DFT results

formula & space group & case & theory & remark & calculated bandgap [eV] \\
\hline
Cr6AlSi & P4/mmm & - & PBEsol & doubtful & 0.00 \\
Sc2ZrN3 & Immm & -1.5% uniaxial strain along [010], other dimensions held & LAK & - & 0.00 \\
TiMoZnAl & Pmmm, #47 & - & vdW-DF3-opt1 & - & 0.00 \\
In$_{4}$AlGaN$_{6}$ & Pm, #6 & [100] axis strained uniaxially by +2% & HSE06 & - & 1.17 \\
TiRu$_{2}$Ge & P4/mmm, #123 & - & MS2 & - & 0.00 \\
Cs$_{2}$P$_{2}$SO$_{5}$ & Imm2, #44 & under biaxial strain of +2% in the (001) plane & HISS & - & 6.26 \\
LiZrPtGa & F$\bar{4}$3m, #216 & under biaxial strain of +1.5% in the (001) plane & DD-PBE0 & - & 1.56 \\
Sc$_4$HgAs$_4$Se & No. 160 & -3% uniaxial strain along [11-20] & HSE06 & - & 1.95 \\
V$_{2}$NSb & P6$_{3}$/mmc, #194 & same cell size and shape as V$_{2}$NAs & HSE06 & - & 0.00 \\
NaAgNb$_{6}$O$_{16}$ & C2, #5 & - & DD-r2SCANH & - & 3.51 \\
Ca$_{5}$Cd & P4/mmm, #123 & - & r2SCAN & - & 0.00 \\
NaBaLaWO$_{6}$ & F$\bar{4}$3m, #216 & - & DD-PBE0 & - & 4.35 \\